Simulation summary

| compound | system | theory | remark | hole–dopant scattering potential (rms matrix element × cell volume) for states 0.37 Å⁻¹ apart and 0.61 eV from the band edge [eV Å³] |
|---|---|---|---|---|
| phosphorus-doped γ-InSe, R3m, with P substituting for 6.25% of the Se atoms (1.1×10²¹ /cm³) | layered bulk, q = 0 dopants in a periodic supercell, site adjacent to 3 In on the −z side of its layer, cell fixed at the host r2SCAN+rVV10 lattice, dopant site 3m, spin-orbit coupling not included | HSE06 on r2SCAN+rVV10 geometries | not checked against measurements; another form is close in energy, and other methods may prefer it | 250 |